DFT results

A neutral Ru-site vacancy (site 3 of 4) in TaRu2RhAl2 in P4mm, tetragonal (vs. pure elements, 48 atoms/cell) was studied in BEEF-vdW (remark: doubtful: it includes the strain energy of another functional's geometry), where its E_form equals 1.6 eV.